Simulation summary

We ran r²SCAN + transition-state theory with a kT/h prefactor on a Si dangling bond backed by two Si and one Ge near the SiO2/Si0.75Ge0.25(110) interface, with the Si0.75Ge0.25 strained to Si (0.8 Å into the Si0.75Ge0.25 from interface 2, total charge 0, reaction: Si• + H2O → Si-OH + H) (remark: one path at one site in one model; the bonds that change differ from those named; the released atom ends up bonded, not free; not checked against measurements) and found that its decadic logarithm of the ZPVE-corrected rate constant of the reverse reaction in s⁻¹ at 125 °C is 8.1 and its decadic logarithm of the ZPVE-corrected rate constant of the reverse reaction in s⁻¹ at 400 °C is 10.3.